PdPtZr6 (No. 139); r2SCAN meta-GGA; colour parameter L* 83; colour parameter a* 0.00; b* 7; chroma C* 7
YScIn2Te4 (P2/m); r²SCAN+rVV10; colour parameter L* 71; colour parameter a* -1; b* -4; chroma C* 4
La2PdRh3Sn2 (No. 156); r2SCAN meta-GGA; colour parameter L* 76; colour parameter a* 0.00; b* 3; chroma C* 3
CaRu2Y3 (No. 123); r2SCAN meta-GGA; colour parameter L* 75; colour parameter a* 2; b* 8; chroma C* 8
Ga4Mo (No. 229); r2SCAN meta-GGA; colour parameter L* 74; colour parameter a* -6; b* 2; chroma C* 6
Au2CaIn (No. 225); r2SCAN meta-GGA; colour parameter L* 94; colour parameter a* 0.00; b* 5; chroma C* 5
SbSnSr (No. 129); r²SCAN+rVV10; colour parameter L* 72; colour parameter a* 1; b* 11; chroma C* 11
ordered Sr0.5Ca0.5Ag (No. 123); r2SCAN meta-GGA; colour parameter L* 78; colour parameter a* -8; b* 0.00; chroma C* 8
CaCuGa2Pt (No. 129); r2SCAN meta-GGA; colour parameter L* 84; colour parameter a* 5; b* -1; chroma C* 5
SbTeTh (No. 129); r²SCAN+rVV10; colour parameter L* 66; colour parameter a* -2; b* -9; chroma C* 9
RhPtZn (Pm); r2SCAN meta-GGA; colour parameter L* 85; colour parameter a* 1; b* 6; chroma C* 6
CuLaZn3 (No. 194); r2SCAN meta-GGA; colour parameter L* 82; colour parameter a* 2; b* 1; chroma C* 2
YIr2Al10 (Cmcm); r2SCAN meta-GGA; colour parameter L* 81; colour parameter a* -1; b* 0.00; chroma C* 1
BaMg2Sn2 (No. 139); r2SCAN meta-GGA; colour parameter L* 77; colour parameter a* -1; b* 3; chroma C* 3
NbRhSb (No. 216); r2SCAN meta-GGA; colour parameter L* 74; colour parameter a* -3; b* -10; chroma C* 10
BrCo2La2 (No. 187); r2SCAN meta-GGA; colour parameter L* 74; colour parameter a* -3; b* 5; chroma C* 6
CrCl2F4 (C2/m); r²SCAN+rVV10; colour parameter L* 49; colour parameter a* 24; b* 11; chroma C* 27
Ba2In5Mg12 (No. 166); r2SCAN meta-GGA; colour parameter L* 89; colour parameter a* 0.00; b* 0.00; chroma C* 0.00
BaCuHf2P4 (No. 63); r2SCAN meta-GGA; colour parameter L* 73; colour parameter a* -1; b* 0.00; chroma C* 1
IrPZr (No. 11); r2SCAN meta-GGA; colour parameter L* 77; colour parameter a* -1; b* 2; chroma C* 2
La2TlGe2 (P4/mbm); r2SCAN meta-GGA; colour parameter L* 77; colour parameter a* 2; b* 2; chroma C* 3
CaZrAs (P4/nmm); r2SCAN meta-GGA; colour parameter L* 64; colour parameter a* 8; b* -1; chroma C* 8
CHfN3Zr3 (No. 221); r2SCAN meta-GGA; colour parameter L* 90; colour parameter a* -10; b* 66; chroma C* 67
CaScTiPt2 (I-4m2); r2SCAN meta-GGA; colour parameter L* 73; colour parameter a* 0.00; b* 9; chroma C* 9